Simulation summary

Within DFT (LDA), LaCu2Sn2 in P4/nmm (remark: doubtful) is found to have a density of states N(E) averaged over approximately EF ± 0.2 eV of 0.340 states/eV per atom.

Within DFT-PBEsol, the (10-11) face of Li3Ga2 in R-3m, #166 (10.9 Å film) is found to have a density of states N(E) averaged over approximately EF ± 0.2 eV of 0.267 states/eV per atom.